Calculated properties

Task: estimate the r²SCAN result for an In atom (with a share of the trapped electrons; neighbours O at 2.15, 2.19 and 2.33 Å; nearest metal In at 2.87 Å; 2.96 Å from the defect) at an O vacancy holding one H (charge -1; as H on metal; the missing O was bonded to 2 In, 1 Ga and 1 Zn; nearest metals Ga at 1.7 Å, Zn at 2.6 Å, In at 2.6 Å, In at 3.0 Å and Zn at 3.4 Å) in low-density a-InGaZnO4 (ρ = 4.75 g/cm³) (remark: such values missed their lab check, which had only other elements; a learned potential made the glass; it may ionize in a larger cell; metals trap two of the electrons, and in HSE06 such forms are almost never as stable as charge +1; includes a lasting rearrangement of the glass; the sign means little, as η is near 1).
Answer: C_Q (e²qQ/h) of ¹¹⁵In 271 MHz and asymmetry parameter of the nuclear quadrupole interaction 0.90